DFT results

* La4TeSe3Cl4 (Fmm2): rVV10 E_form -2.2 eV/atom
* Cu₂CdSnSSe₃ (Cm): MACE-MPA-0 (machine-learned potential) E_form -0.4 eV/atom